Computed values

Within GGA-PBEsol, orthorhombic V₃W in Immm (remark: doubtful: it relaxed to a cell whose proportions differ from the given one's by over 8%) is found to have a cell volume per atom of 14 A^3/atom.
Within GGA-PBEsol, Y5Si3 in I4/mcm (remark: doubtful: it relaxed to a cell whose proportions differ from the given one's by over 8%) is found to have an electronic DOS in a window of about ±0.4 eV centered on the Fermi energy of 1.093 states/eV per atom.
monoclinic Sc₃Zr₂Co₂ in C2/m was studied in SevenNet-l3i5 (machine-learned potential), where its bulk modulus B_0 equals 70 GPa.
Within r2SCAN meta-GGA, hexagonal Hf₂As in P6̄2m is found to have a cell volume per atom of 19 A^3/atom.